Computed values

Sn3Ge8Pb (P3m1) was studied in DFT-PBEsol, where its lowest optical phonon frequency at Γ (imaginary shown as negative) equals 23.74 cm⁻¹. Ge$_2$As$_2$O (Cmc2$_1$) was studied in DFT (LDA), where its lowest optical phonon frequency at Γ (imaginary shown as negative) equals 59.07 cm⁻¹. Within CHGNet 0.3.0 (machine-learned potential), CaAlGa3O7 (P1) (+2% uniaxial strain along [010], other dimensions held) is found to have a lowest optical phonon frequency at Γ (imaginary shown as negative) of 77.96 cm⁻¹. Cd3S2Se (P-4m2) was studied in DFT-PBEsol, where its lowest optical phonon frequency at Γ (imaginary shown as negative) equals 33.32 cm⁻¹, its lattice thermal conductivity at 300 K, averaged over x, y and z equals 7.534 W/m·K, its lattice contribution to the thermal conductivity normal to the c axis at 300 K equals 7.906 W/m·K, its c-axis lattice thermal conductivity at 300 K equals 6.790 W/m·K and its Tr(κ$_L$)/3 at 300 K with zero isotopic mass variance equals 7.719 W/m·K. Within DFT (r2SCAN), PdNi$_2$AgIn$_2$ (Cmmm) is found to have a lowest optical phonon frequency at Γ (imaginary shown as negative) of 34.25 cm⁻¹. Within PET-MAD-S 1.6 (machine-learned potential), AuCuCl$_6$ (R-3) is found to have a lowest optical phonon frequency at Γ (imaginary shown as negative) of 87.73 cm⁻¹. Ag$_2$ZnPbTe$_4$ (I-42m) (P = 3 GPa) was studied in hybrid DFT (HSE06), where its lowest optical phonon frequency at Γ (imaginary shown as negative) equals 24.18 cm⁻¹. Within PET-MAD-S 1.6 (machine-learned potential), LaScGa2 (P4/mmm) (-0.5% uniaxial strain along [001]) is found to have a lowest optical phonon frequency at Γ (imaginary shown as negative) of 73.01 cm⁻¹.